Al3N4Sb (space group P-43m, No. 215) / DFT (LDA) / crystallographic density D_x 4.473 g cm⁻³ / mean NN distance 1.957 Å / a-axis lattice constant 4.580 Å / average nearest-neighbor distance at the 4-coordinate Sb site 2.192 Å
La2CoO4 (space group Cmce), started as Cmce / DFT (PBEsol) / crystallographic density D_x 7.358 g cm⁻³ / mean NN distance 2.130 Å / a-axis lattice constant 5.299 Å / unit-cell parameter b 12.66 Å / unit-cell edge length c 5.392 Å / minimum Co–neighbor distance d_min 1.895 Å [lab value: a = 3.896, c = 12.66 Å (distorted K2NiF4 type, pseudo-tetragonal cell, on the paper's own axes)]
InGa4P5 (space group I-4m2) / DFT (PBEsol) / crystallographic density D_x 4.319 g cm⁻³ / mean NN distance 2.378 Å / a-axis lattice constant 3.901 Å / unit-cell edge length c 27.72 Å / average nearest-neighbor distance at the 4-coordinate P site 2.394 Å
Al3AsP2 (space group Cm, No. 8) / DFT (PBEsol) / crystallographic density D_x 2.841 g cm⁻³ / mean NN distance 2.381 Å / a-axis lattice constant 6.781 Å / unit-cell parameter b 11.74 Å / unit-cell edge length c 6.781 Å / angle β between the conventional lattice vectors a and c 109.5 degrees
body-centered cubic Mg / DFT (PBEsol) / crystallographic density D_x 1.797 g cm⁻³ / mean NN distance 3.078 Å / a-axis lattice constant 3.555 Å / minimum Mg–neighbor distance d_min 3.078 Å [lab value: Mg (hex, P63/mmc): density 1.74 g/cm³]
Ti4ZnGeC2 (space group P-6m2) / DFT (PBE) / crystallographic density D_x 5.359 g cm⁻³ / mean NN distance 2.290 Å / a-axis lattice constant 3.076 Å / unit-cell edge length c 13.37 Å / average nearest-neighbor distance at the 6-coordinate Ge site 2.765 Å
C2SiW (space group P3m1, No. 156) / DFT (PBEsol) / crystallographic density D_x 8.546 g cm⁻³ / mean NN distance 1.924 Å / a-axis lattice constant 3.088 Å / unit-cell edge length c 16.66 Å / average nearest-neighbor distance at the 4-coordinate W site 2.042 Å
B3N2P (space group Imm2, No. 44) / DFT (PBE) / crystallographic density D_x 3.254 g cm⁻³ / mean NN distance 1.648 Å / a-axis lattice constant 2.791 Å / unit-cell parameter b 8.440 Å / unit-cell edge length c 3.961 Å / average nearest-neighbor distance at the 4-coordinate P site 1.888 Å
O8V3W (space group P2/m, No. 10) / DFT (PBEsol) / crystallographic density D_x 6.368 g cm⁻³ / mean NN distance 1.907 Å / a-axis lattice constant 4.631 Å / unit-cell parameter b 2.832 Å / unit-cell edge length c 9.239 Å / angle β between the conventional lattice vectors a and c 90.75 degrees
LaNaO6Zr2 (space group I-42m, No. 121) / DFT (PBEsol) / crystallographic density D_x 5.490 g cm⁻³ / mean NN distance 2.170 Å / a-axis lattice constant 5.661 Å / unit-cell edge length c 8.310 Å / average nearest-neighbor distance at the 6-coordinate Zr site 2.078 Å
HfO4W (space group Cmmm, No. 65) / DFT (PBE) / crystallographic density D_x 9.689 g cm⁻³ / mean NN distance 2.045 Å / a-axis lattice constant 6.819 Å / unit-cell parameter b 6.997 Å / unit-cell edge length c 3.063 Å / average nearest-neighbor distance at the 6-coordinate Hf site 2.080 Å
C3Si2Zr (space group P3m1, No. 156) / r2SCAN+rVV10 / crystallographic density D_x 4.450 g cm⁻³ / mean NN distance 1.870 Å / a-axis lattice constant 2.912 Å / unit-cell edge length c 9.324 Å / mean distance between the Zr site and its first-shell neighbors 2.267 Å